Task: estimate the DFT (PBEsol) result for C1 Ge1 Si2 [P-4m2, #115] (remark: doubtful: the cell and its end members may not have kept one structure).
Answer: energy of mixing from SiGe and SiC in the F-43m structure 433.2 meV/atom